DFT results

formula & symmetry & system & theory & remark & result \\
\hline
silver tricyanomethanide (AgC$_4$N$_3$) & Ima2 & - & HSE06+D3(BJ) & - & theoretical widest gap near the Fermi level 4.832 eV; theoretical gap between filled and empty levels 4.832 eV \\
V3Rh2Pt & P4/mmm & - & GGA-PBEsol & - & volume 13.4 Å³/atom \\
silicon monotelluride (SiTe) & Cmc2$_1$ & - & SevenNet-l3i5+D3(BJ) (machine-learned potential) & doubtful & volume 27.7 Å³/atom \\
MgPtPd$_4$(0 1 0) surface & Cmmm & 5.8-Å-thick slab & EAM (force field) & - & surface energy 1.75 J/m2 \\
In4GaAlSb6 & C2 & Sn substituting for In (site 1 of 4), 1 in 12 & r²SCAN & - & lattice constant a 8.141 Å; lattice constant b 24.44 Å; lattice constant c 3.184 Å; mean distance from the doped site to its 6 nearest neighbours 3.078 Å; change in volume per atom 0.299 % \\
Sc$_4$Ga$_3$Ge & Pmm2 & point defect $\mathrm{Ge_{Sc}}^{0}$ (next to 6 Ga and 1 Ge), 32 atoms per supercell, pure elements as reference & SevenNet-0 (machine-learned potential) & doubtful: it relaxed to a cell whose proportions differ from the given one's by over 8% & formation energy 1.45 eV \\
InAu$_2$SbBi$_2$ & R3m & - & GGA-PBEsol & - & density of states within about 0.2 eV of the Fermi level 0.399 states/eV per atom \\
PdSiGe$_2$P$_2$ & P1 & - & PET-MAD-S 1.6 (machine-learned potential) & - & transverse speed of sound in a polycrystal 3.249 km/s; elastic Debye temperature 408.7 K \\